Computed values

According to DFT (r2SCAN), InAlB2As4 (space group No. 25) (on the lattice of InAlB2P4) has a calculated band gap of 0.3 eV.
At the B3LYP level, NaYRuH6 (space group No. 216) (-1.6% biaxial strain in the (111) plane) shows a calculated band gap of 4.4 eV.
At the hybrid DFT (HSE06) level, Ti4TaPd3 (space group No. 123) shows a calculated band gap of 0.0 eV.
According to DFT (r2SCAN), TlNO3 (thallium mononitrate) (space group No. 160) (on the lattice of KNO3) has a calculated band gap of 3.0 eV.
According to WC, half-Heusler LuNiBi (space group F-43m) (remark: doubtful: the gap is so narrow that the bands may be crossed or inverted) has a calculated band gap of 0.1 eV.
According to DFT (r2SCAN), TiPtCu2 (space group No. 123) has a calculated band gap of 0.0 eV.
At the hybrid DFT (HSE06) level, Li2SnSe3 (space group Imm2) shows a calculated band gap of 1.9 eV.
At the PBEsol+DMFT level, MgCdMo2N4 (space group No. 164) shows a calculated band gap of 0.3 eV.